First-principles data

Crystal, Space group, Case, Functional, E_bind (positive = bound) for F_O[+] + Y_Hf[0] → (F_O–Y_Hf)[+] [eV], E_bind (positive = bound) for F_O[+] + Y_Hf[-] → (F_O–Y_Hf)[0] [eV], E_bind (positive = bound) for F_O[0] + Y_Hf[-] → (F_O–Y_Hf)[-] [eV]
monoclinic HfO2, P21/c, F on O's site next to Y on Hf's site, DFT-HSE06, 0.28, 0.52, 0.40